Task: estimate the HSE06 ΔSCF on r2SCAN+rVV10 geometries result for a C atom (in a molecule with no bond to the surface; bonded to 2 H and 2 C; one of 2 alike) of intact adsorbed BuPO3H2 on amorphous SiO$_2$ surface with Si-CH$_3$ species at an areal density of 4.1 nm⁻² (coverage 0.69 per nm²) (remark: not checked against measurements; one small patch, and a learned potential made the glass).
Answer: core-level C 1s binding-energy shift (relative to C bonded to 2 H and 2 C in gaseous BuPO3H2, 1.52 and 1.52 Å from its heavy neighbours) -0.89 eV

Task: estimate the RPBE ΔSCF on r2SCAN+rVV10 geometries result for a C atom (in C9H15Pt; bonded to 3 H and Pt; one of 3 alike) of the adsorbed product of the step Pt(MeCp)Me3 → C9H15Pt* + H* (Pt(MeCp)Me3 dissociates at a C-H bond of the ring's methyl) on pristine ruthenium (0001) substrate (coverage 0.99 per nm²) (remark: not checked against measurements; the product may have lower forms; a charge-transfer final state, so the main line may lie higher).
Answer: core-level C 1s binding-energy shift (relative to C bonded to 3 H and Pt in gaseous Pt(MeCp)Me3, after adding the adsorbate-free surface's work function) 0.02 eV